Computed values

| compound | system | method | remark | Bader atomic charge Q of the attacked zinc centre [e] | Bader effective charge of the departing O atom [e] | partial charge (Bader) on the molecule's N [e] | net Bader charge on the transferring H [e] |
|---|---|---|---|---|---|---|---|
| Zn$_{2}$SiO$_{4}$ glass | reaction Zn-O + NH3 → Zn-NH2 + H-O of one molecule with one Zn-O bond, a single representative Zn–O bond, 2.07 Å, whose attacked Zn has 4 O nearest neighbours and whose leaving O has 1 Si and 3 Zn at angles of 98°, 113° and 121° to it, after the reaction step | r²SCAN+rVV10 | a learned potential made the glass; other bonds change too | 1.31 | -1.48 | -1.35 | 0.66 |